gaseous Ru(MeCp)H, name: hydrido(methylcyclopentadienyl)ruthenium by binary-encounter-Bethe (BEB) theory on Hartree-Fock orbitals with an ωB97M-V threshold (remark: not checked against measurements; Hartree-Fock's electronic state may differ from DFT's) → electron-impact ionization rate coefficient (Maxwellian electrons, kT = 2 eV) 1.1e-15 m³/s, electron-impact ionization rate coefficient (Maxwellian electrons, kT = 3 eV) 6.5e-15 m³/s, electron-impact ionization rate coefficient (Maxwellian electrons, kT = 5 eV) 3.3e-14 m³/s, electron-impact ionization rate coefficient (Maxwellian electrons, kT = 10 eV) 1.5e-13 m³/s